Calculated properties

compound  symmetry  case  theory  remark  electron affinity (EA) [eV]
Ba2SiO4  P21/m  (010) surface, 14.2 Å film  r²SCAN+D4  -  1.24
YInSe3  P21/m  (100) surface, 7.0 Å film  HSE06  -  3.43
InGa4As5(010) surface  Cm  film thickness 6.1 Å  BEEF-vdW  -  4.80
GdF3  Pnma  (010) surface, 3.5 Å film  HSE06  -  1.88
Ba3Lu2O6(101) surface  I4/mmm  film thickness 12.6 Å  r²SCAN+rVV10  -  1.20
InGa5Te3Se3  -  v_Se^{×} (site 1 of 3) in a sheet, 36-site supercell  HSE06  doubtful  3.41
IrSiTe(100) surface  P2_1/c  film thickness 11.5 Å  PBEsol  -  4.82
PbFCl-type BaFI(100) surface  -  film thickness 9.2 Å  AM05  -  0.66
δ-lithium aluminum oxide(110) surface  -  film thickness 5.5 Å  SCAN+rVV10  -  1.84
CaZn2Sb2(10-11) surface  P-3m1  film thickness 13.6 Å  LDA  -  3.84
BaAg2GeS4(001) surface  I222  film thickness 11.9 Å  PBEsol+D3(BJ)  -  3.96
cadmium polonide(110) surface  F-43m  film thickness 7.1 Å  r²SCAN+D3(BJ)  -  3.85